First-principles data

When In6 Mg2 Sr1(100) (Immm, #71) (4.4-Å-thick slab) is calculated with WC (remark: doubtful: it includes the strain energy of another functional's geometry), the surface energy γ is 0.67 J m-2.
We ran BLYP+D3 on the (010) surface of LiLa2O3H (Immm) (3.7 Å film) (remark: doubtful: it includes the strain energy of another functional's geometry) and found that its surface energy γ is 1.32 J m-2.
We ran DFT (PBEsol) on Hf2 O8 Ti1 W1(010) (Imm2, #44) (10.1-Å-thick slab) (remark: doubtful) and found that its surface energy γ is 0.74 J m-2.
We ran BEEF-vdW on orthorhombic SrCuO<sub>2</sub>(100) (8.9-Å-thick slab) (remark: doubtful: it includes the strain energy of another functional's geometry) and found that its surface energy γ is 1.02 J m-2.
We ran DFT (PBEsol) on Pt3 W1(100) (Pmmn, #59) (6.8-Å-thick slab) and found that its surface energy γ is 2.21 J m-2.
We ran PET-OMAD-S (machine-learned potential) on Mo1 Pd3 Pt3(0001) (P6<sub>3</sub>/m, #176) (4.5-Å-thick slab) and found that its surface energy γ is 1.85 J m-2.
When Co5 Ni6 Pd1(010) (Cmmm, #65) (15.7-Å-thick slab) is calculated with HSE06 hybrid DFT (remark: doubtful: it includes the strain energy of another functional's geometry), the surface energy γ is 1.77 J m-2.
We ran DFT (PBEsol) on Au1 C2 K1(110) (P4/mmm, #123) (14.9-Å-thick slab) and found that its surface energy γ is 0.15 J m-2.
When Al4 Hf1 Ti2(101) (I4/mmm, #139) (12.4-Å-thick slab) is calculated with SOGGA, the surface energy γ is 2.03 J m-2.
We ran HSE06 hybrid DFT on the (10-10) surface of ThIrAl (P-62m) (12.3 Å film) (remark: doubtful: it includes the strain energy of another functional's geometry) and found that its surface energy γ is 1.64 J m-2.
When Hf2 N4 V1 Zr1(11-20) (R3m, #160) (6.3-Å-thick slab) is calculated with HSE06 hybrid DFT (remark: doubtful: it includes the strain energy of another functional's geometry), the surface energy γ is 2.56 J m-2.
We ran r2SCAN+rVV10 on the (110) surface of Ni2Ge3O8 (C2/m) (4.9 Å film) and found that its surface energy γ is 1.59 J m-2.
We ran HISS on Cd1 Se1(101) (P4<sub>2</sub>/mnm, #136) (11.2-Å-thick slab) (remark: doubtful: it includes the strain energy of another functional's geometry) and found that its surface energy γ is 0.36 J m-2.
We ran r2SCAN meta-GGA on the (100) surface of Ag2GeTe3 (Imm2) (8.9 Å film) and found that its surface energy γ is 0.22 J m-2.
When the (10-10) surface of Rh2Pd7 (P-31m) (8.2 Å film) is calculated with HSE06 hybrid DFT (remark: doubtful: it includes the strain energy of another functional's geometry), the surface energy γ is 1.73 J m-2.
We ran DFT (PBEsol) on O6 Ta2 Zn1(100) (Imm2, #44) (8.4-Å-thick slab) and found that its surface energy γ is 1.13 J m-2.
When F8 Mg1 Sr1 Zn2(010) (Cmmm, #65) (10.6-Å-thick slab) is calculated with r2SCAN+D3(BJ), the surface energy γ is 0.58 J m-2.
We ran r2SCAN meta-GGA on S4 Sc1 Y4(101) (I4/m, #87) (9.1-Å-thick slab) and found that its surface energy γ is 1.16 J m-2.
We ran PET-MAD-S 1.6 (machine-learned potential) on Ga1 O2 V1(11-20) (R-3m, #166) (8.3-Å-thick slab) and found that its surface energy γ is 1.38 J m-2.
We ran PET-OMat-S (machine-learned potential) on ordered AlP<sub>0.5</sub>As<sub>0.5</sub>(100) (Pca2<sub>1</sub>, #29) (13.6-Å-thick slab) and found that its surface energy γ is 0.57 J m-2.
We ran DFT-LDA on the (100) surface of Ca3Cu4Ga4 (I-43m) (11.2 Å film) (remark: doubtful: it includes the strain energy of another functional's geometry) and found that its surface energy γ is 1.38 J m-2.
When Ba3 Ga2 Pd2(100) (Immm, #71) (8.7-Å-thick slab) is calculated with PET-MAD-S 1.6 (machine-learned potential), the surface energy γ is 0.65 J m-2.
When B1 Co2 Fe1(010) (Pnma, #62) (13.0-Å-thick slab) is calculated with r2SCAN meta-GGA, the surface energy γ is 2.92 J m-2.
We ran r2SCAN+SOC on the (100) surface of Mo2Rh2Pt5 (C2/m) (16.5 Å film) (remark: doubtful: it includes the strain energy of another functional's geometry) and found that its surface energy γ is 2.29 J m-2.